Calculated properties

We ran r²SCAN on V4Rh (C2/m) and found that its density of states within about 0.2 eV of the Fermi level is 0.786 states/eV per atom.

When RhPdNi2Ge2 (P4mm) is calculated with HSE06, the density of states within about 0.2 eV of the Fermi level is 0.254 states/eV per atom.